First-principles data

Task: estimate the SCAN result for hexagonal CdS (+1% uniaxial strain along [0001]).
Answer: energy relative to the unstrained structure 0.513 meV/atom and stress along the uniaxial loading direction (positive for tension) 0.690 GPa